With ωB97M-V with measured sublimation enthalpies, we obtain for the reaction 1/2 [RuF5]2(g) + 5/4 CH3OH(g) → Ru(s) + 5/4 CO(g) + 5 HF(g) (remark: this method missed its lab check) a reaction enthalpy at 298 K of -3.54 eV. Calculations on Ga on P's site in zinc-blende InP in F-43m (net spin 3 μB at charge +1 and 2 μB at charge 0) with HSE06 hybrid DFT (remark: the same atoms are lower as another defect; the spin is unsure) yield a mass-weighted displacement ΔQ between the charge states (+1/0) of 3.28 amu^½ Å and a largest displacement of an atom between the charge states (+1/0) of 0.13 Å.